Ni₃Mn₂As in R3̄m, rhombohedral; r²SCAN; magnetic moment: 1.53 μ_B/atom
VRbBr₃ in P3̄c1, trigonal; r2SCAN+U+rVV10; magnetic moment: 0.00 μ_B/atom
Bi₂Sn₂Sr₅ in Cmce, orthorhombic; r2SCAN+rVV10; magnetic moment: 0.00 μ_B/atom
HgGd₂O₄ in C2/m, monoclinic; r²SCAN; magnetic moment: 0.00 μ_B/atom
LiOsWO6 in P42nm; r²SCAN; magnetic moment: 0.00 μ_B/atom
Y₃CeCs₄Se₈ in R3̄m, rhombohedral; r2SCAN+rVV10; magnetic moment: 0.06 μ_B/atom
Ba3PdP in P21/c; r2SCAN+rVV10; magnetic moment: 0.15 μ_B/atom
Zn₂Au₈Mn in C2/m, monoclinic; r²SCAN; magnetic moment: 0.42 μ_B/atom
CoYbB₅O₁₀ in P2₁/c, monoclinic; r2SCAN+U; magnetic moment: 0.00 μ_B/atom
MnSr₂TlCl₈ in P2/m, monoclinic; r2SCAN+U+rVV10; magnetic moment: 0.00 μ_B/atom
Pu₂H₅ in I4₁/amd, tetragonal; r²SCAN; magnetic moment: 0.00 μ_B/atom
Hf₃MnSe₈ in R3̄m, rhombohedral; r2SCAN+rVV10; magnetic moment: 0.26 μ_B/atom
Ca2Mg2PuN4 in C2/m; r²SCAN; magnetic moment: 0.00 μ_B/atom
Pd₄MnSb in C2/m, monoclinic; r²SCAN; magnetic moment: 0.73 μ_B/atom
Np₂Cs₂S₅ in Cmce, orthorhombic; r2SCAN+rVV10; magnetic moment: 0.67 μ_B/atom
RhSc₆Sb₂ in P6̄2m, hexagonal; r²SCAN; magnetic moment: 0.38 μ_B/atom
GaZnBa₂N in P2₁/m, monoclinic; r2SCAN+rVV10; magnetic moment: 0.00 μ_B/atom
RuBa₂RbO₅ in Immm, orthorhombic; r²SCAN; magnetic moment: 0.00 μ_B/atom
PtCo₂Sc₅ in I4/mcm, tetragonal; r²SCAN; magnetic moment: 0.02 μ_B/atom
La3BiAs in Pnma; r2SCAN+rVV10; magnetic moment: 0.19 μ_B/atom
K₄O₁₂Cl in Im3̄, cubic; r²SCAN; magnetic moment: 0.06 μ_B/atom
PtFeSbO₆ in P3̄1c, trigonal; r2SCAN+U; magnetic moment: 0.00 μ_B/atom
Ca2YFe3Sn2O12 in P1; r2SCAN+U; magnetic moment: 0.00 μ_B/atom; vs measured: Ca2YFe3Sn2O12 (garnet, Ia-3d): saturation moment per atom = 0.0125 μB (saturation moment per formula unit at 0 K)
In₅CoGd in P4/mmm, tetragonal; r²SCAN; magnetic moment: 0.00 μ_B/atom
Mn₂CuTlCl₆ in C2/c, monoclinic; r2SCAN+U+rVV10; magnetic moment: 0.00 μ_B/atom
Fe₃V₃Ta₆C₂ in Imm2, orthorhombic; r²SCAN; magnetic moment: 0.00 μ_B/atom
Pd₇Gd₃P₄ in C2/m, monoclinic; r²SCAN; magnetic moment: 0.00 μ_B/atom
USF in P4/nmm; r²SCAN; magnetic moment: 0.99 μ_B/atom
NbCeBa₂O₆ in C2/m, monoclinic; r2SCAN+U; magnetic moment: 0.10 μ_B/atom
Al₂In₃Ti₃ in P6̄2m, hexagonal; r²SCAN; magnetic moment: 0.00 μ_B/atom
GaPd₃O₆ in Cmmm, orthorhombic; r²SCAN; magnetic moment: 0.00 μ_B/atom
Co₃NiBaO₈ in R3̄m, rhombohedral; r2SCAN+U; magnetic moment: 0.08 μ_B/atom